First-principles data

Mg3Ga2Se6 (C2) | r²SCAN | total magnetic moment per atom: 0.00 μB per atom
monoclinic Sr3LaC2N4F5 (#8) | HSE06+D3 | total magnetic moment per atom: 0.00 μB per atom
orthorhombic Cs2Se5 (#19) | r2SCAN+rVV10 | total magnetic moment per atom: 0.00 μB per atom
rhombohedral Ca2PCl (#166) | r2SCAN+rVV10 | total magnetic moment per atom: 0.00 μB per atom
orthorhombic Gd2BaS4 (#62) | r²SCAN (remark: the magnetic order is undecided) | total magnetic moment per atom: 0.00 μB per atom
LaB3O6 (C2/c) | r²SCAN | total magnetic moment per atom: 0.00 μB per atom
tetragonal CuRh2Zr (#123) | r²SCAN | total magnetic moment per atom: 0.00 μB per atom
orthorhombic SnRb2O2 (#19) | HSE06+D3 | total magnetic moment per atom: 0.00 μB per atom
SrGeTeO6 (P312) | PBEsol | total magnetic moment per atom: 0.00 μB per atom
trigonal Zn2CaF6 (#162) | r2SCAN+rVV10 | total magnetic moment per atom: 0.00 μB per atom
Mg3Se2S (P-3m1) | r²SCAN | total magnetic moment per atom: 0.00 μB per atom
cubic MnFe2Si (#216) | r²SCAN | total magnetic moment per atom: 2.00 μB per atom [measured: MnFe2Si (L2_1, Fm-3m): saturation moment per atom 0.583 μB]
rhombohedral Y8C3N (#166) | PBEsol (remark: the magnetic order is undecided) | total magnetic moment per atom: 0.12 μB per atom
BaSrMgWO6 (F-43m) | HSE06 | total magnetic moment per atom: 0.00 μB per atom
Fe4CaSb12 skutterudite | r²SCAN | total magnetic moment per atom: 0.00 μB per atom
monoclinic Sc4SbS2 (#12) | r²SCAN | total magnetic moment per atom: 0.00 μB per atom